Calculated properties

With LAK on r2SCAN geometries, we obtain for an O atom (bonded to 1 In, 1 Ga and 1 Zn; 2.56 Å from the defect) at an O vacancy holding one H (charge +1; as H on metal; the missing O was bonded to 1 Ga and 2 Zn; nearest metals Ga at 1.5 Å, Zn at 2.0 Å, Zn at 2.6 Å, Ga at 2.9 Å and Ga at 2.9 Å) in amorphous InGaZnO4 (cooled at 3 K/ps) (remark: such values missed their lab check; a learned potential made the glass; includes a lasting rearrangement of the glass) a ¹⁷O quadrupole coupling C_Q (eQV_zz/h) of 5.25 MHz.